DFT results

At the WC level, Cu3AsS4 (P-43m) (uniaxially strained by -1% along [110]) shows an electronic density of states near the Fermi level (within about 0.2 eV) of 0.339 states/eV per atom.

According to HSE06, ordered Cd0.5Hg0.25Zn0.25Se (Cm) (remark: without LO-TO splitting) has a highest phonon wavenumber at q = 0 (without LO–TO splitting) of 202 1/cm.